Simulation summary

Calculations on Y4Ge3S12 [R3c, rhombohedral] with r²SCAN with spin–orbit coupling yield a SOC-induced valence-band spin splitting of 0.00 meV and an energy separation of the spin-split conduction bands of 2 meV.

Calculations on MgCrO(PO4) [C2/c, monoclinic] with r²SCAN+U yield a Néel point of 32 K, a mean-field transition temperature T_MF of 95 K, an asymptotic Curie temperature of -96 K, a magnon bandwidth of 16 meV, a highest magnon speed of 8.2 km s⁻¹ and a lowest spin-wave speed c_min of 2.3 km s⁻¹.

Calculations on C14H18Cl2N2Pd [P-1, triclinic] with HSE06 yield a calculated smallest direct band-gap energy E_g,dir of 4.17 eV and a calculated band gap with SOC of 4.05 eV.

With r²SCAN+rVV10 shifted to the HSE06 gap, we obtain for RbK2GaI4 [P2/m, monoclinic] a principal index of refraction at λ = 589 nm with vibration direction 30° from c of 1.96, an index of refraction at 10° to the a-axis for a wavelength of 589 nm of 1.98 and a refractive index n along [010] at λ = 589 nm of 1.98.

Calculations on CsTlHgCl4 [P21/m] with r²SCAN+rVV10 yield a hole band mass in a direction inclined at 4° to [100] of 1.1 m_0, a b-axis hole effective mass of 4.0 m_0 and a hole effective mass m_h* at 4° from the (001) normal of 11 m_0.

With r²SCAN, we obtain for Zr5Si3 [I4/mcm, tetragonal] an average imaginary part of the interband relative permittivity (800–2500 nm) of 37.

With r²SCAN, we obtain for Sr2CaSn5 [Cmcm, orthorhombic] a density of states at the Fermi energy of 0.38 per eV per atom.

With r²SCAN, we obtain for Ag8Au2Sn [C2/m, monoclinic] a plasma energy of 6.51 eV, an rms electron group velocity at E_F of 10.3 ×10⁵ m/s, a ρ·λ of 12.5 ×10⁻¹⁶ Ω m², an ω_p,min of 6.14 eV, a highest plasma frequency ω_p in any direction of 6.94 eV and an electrical resistivity times electron mean free path (ρ·λ) for transport along the best axis of 11.3 ×10⁻¹⁶ Ω m².